DFT results

Q: What does RPBE on rescaled PBEsol geometries give for the [0-11] step (for a miscut toward (100)) on the (211) surface of Mo (Im-3m, cubic) (non-reconstructed, one atomic layer in height) (remark: not checked against measurements; not resolved from the numerical error)?
A: The step interaction parameter A (E_int/L = A/w² for step length L and terrace width w) is -288 meV Å.